Compound & Symmetry & Method & Result \\
\hline
CuAu$_{6}$Al & #65 & DFT (r2SCAN) & 3d-projected local density of states at the Fermi level per eV per copper atom 0.10; 5d-projected local density of states at the Fermi level per eV per gold atom 0.083; 3p-projected local density of states at the Fermi level per eV per aluminum atom 0.45 \\
TlSrPuCl$_{6}$ & #163 & r2SCAN+U & m(Pu) 4.72 μB \\
Sc$_{4}$ZrRu & #123 & DFT (r2SCAN) & bulk modulus B 74 GPa \\
CoNi$_{4}$Pd$_{3}$ & #139 & DFT (r2SCAN) & Im ε$_{inter}$ at ħω = 3 eV 9.0; Im ε$_{inter}$ at ħω = 5 eV 5.1 \\
ZrCoB$_{4}$ & #55 & DFT (r2SCAN) & principal EFG component V$_{zz}$ at the Zr site 1.21 ×10²¹ V/m²; (V$_{xx}$ − V$_{yy}$)/V$_{zz}$ at the Zr site 0.92; abs(C$_{Q}$) for Zr 5.14 MHz; Zr NQR frequency ν$_{NQR}$ (highest line) 1.38 MHz; principal EFG component V$_{zz}$ at the Co site 3.75 ×10²¹ V/m²; (V$_{xx}$ − V$_{yy}$)/V$_{zz}$ at the Co site 0.76 \\
CsTl$_{2}$ZnBr$_{5}$ & #140 & r2SCAN+rVV10 & barycentre of the filled part of the Zn 3d band referenced to the valence band edge E$_{v}$ -6.03 eV; bromine 4p occupation number per atom 5.5; barycentre of the filled part of the Br 4p band referenced to the valence band edge E$_{v}$ -1.62 eV \\
La$_{2}$Ni$_{3}$AlSn$_{4}$ & #115 & DFT (r2SCAN) & Im ε$_{inter}$ at ħω = 0.5 eV 41; Im ε$_{inter}$ at ħω = 0.75 eV 25; Im ε$_{inter}$ at ħω = 1 eV 19; Im ε$_{inter}$ at ħω = 1.25 eV 18; Im ε$_{inter}$ at ħω = 1.5 eV 18; Im ε$_{inter}$ at ħω = 2 eV 16 \\
C$_{22}$H$_{24}$CuN$_{4}$O$_{4}$ & #2 & r2SCAN+rVV10 & mean atoms-in-molecules (AIM) charge on N -1.34 e; mean atoms-in-molecules (AIM) charge on H 0.08 e; mean atoms-in-molecules (AIM) charge on Cu 1.16 e; mean atoms-in-molecules (AIM) charge on C 0.33 e; mean atoms-in-molecules (AIM) charge on O -1.25 e \\
Lu(NO$_{3}$)(OH)$_{2}$ & #4 & r2SCAN+rVV10 & energy above the hull (EAH) 0.0 meV per atom; cohesive energy (E$_{coh}$) 4.80 eV per atom; ρ 5.42 g/cm^3 \\
NbNiS$_{2}$ & #14 & r2SCAN+rVV10 & ⟨V$_{Bader}$⟩(Ni) 11.2 Å3; ⟨V$_{Bader}$⟩(Nb) 12.8 Å3; ⟨V$_{Bader}$⟩(S) 22.7 Å3 \\
LaCe$_{2}$UO$_{8}$ & #47 & r2SCAN+U & n-type DOS effective mass 9.3 mₑ; conduction band effective density of states N$_{c}$ at room temperature 7.1e+20 cm^-3; separation between the lowest conduction band and the next one of the same spin 0.00 eV; hole mass 19 mₑ; hole DOS effective mass 11 mₑ; effective density of states at the valence band edge at room temperature 9.3e+20 cm^-3 \\
Sr$_{2}$AgZn & #11 & DFT (r2SCAN) & plasma frequency ω$_{p}$ 3.67 eV; √⟨v_F²⟩ 5.01 ×10⁵ m/s; λ × ρ$_{0}$ 20.6 ×10⁻¹⁶ Ω m²; minimum unscreened plasma frequency 2.82 eV; highest plasma frequency ω$_{p}$ in any direction 4.55 eV; electrical resistivity times electron mean free path (ρ·λ) for transport along the best axis 14.7 ×10⁻¹⁶ Ω m² \\
BaSr$_{2}$Ag$_{6}$ & #191 & DFT (r2SCAN) & mean atomic volume 27.7 Å³ per atom \\
Cr2TiO5 & Cmcm & r2SCAN+U & chromium 3d occupation number per atom 4.1; barycentre of the filled part of the Cr 3d band referenced to the valence band edge E$_{v}$ -2.83 eV; titanium 3d occupation number per atom 1.9; barycentre of the filled part of the Ti 3d band referenced to the valence band edge E$_{v}$ -4.83 eV; oxygen 2p occupation number per atom 5.0; barycentre of the filled part of the O 2p band referenced to the valence band edge E$_{v}$ -4.29 eV \\
K$_{2}$PI$_{5}$ & #107 & r2SCAN+rVV10 shifted to the HSE06 gap & refractive index in the long-wavelength limit 2.28; clamped-ion dielectric permittivity ε(∞) 5.18; n at 589 nm 2.62; long-wavelength birefringence 0.393; birefringence at 589 nm 0.673; threshold energy for direct absorption of 1 per micrometer 2.56 eV \\
Na$_{2}$AgInF$_{6}$ & #146 & DFT (r2SCAN) & n-type DOS effective mass 0.54 mₑ; conduction band effective density of states N$_{c}$ at room temperature 1e+19 cm^-3; energy separation between the two lowest conduction bands 4.17 eV; hole mass 20 mₑ; hole DOS effective mass 34 mₑ; effective density of states at the valence band edge at room temperature 5.1e+21 cm^-3 \\